Simulation summary

L12 Pd₃Fe, at 5 GPa
functional: HSE06
remark: without LO-TO splitting
ω_max(Γ): 233 1/cm

NbTa₂C₂N (Cm)
functional: HISS
calculated band gap: 0.00 eV